{"formula": "polar orthorhombic (Pca21) Hf0.5Zr0.5O2 with Y on 6.25% of the cation sites and compensating vacancies on 1.56% of the O sites", "case": "lattice-matched to the polar phase's (111) plane under -2% biaxial strain, own minimum-energy orientation, cation disorder from a single Hf15Zr15Y2O63 SQS", "xc": "r2SCAN+rVV10", "effective coordination number of Y": 6.4, "mean bond length of Y [Å]": 2.241, "effective coordination number of Hf": 6.7, "mean bond length of Hf [Å]": 2.117, "effective coordination number of Zr": 6.6, "mean bond length of Zr [Å]": 2.129}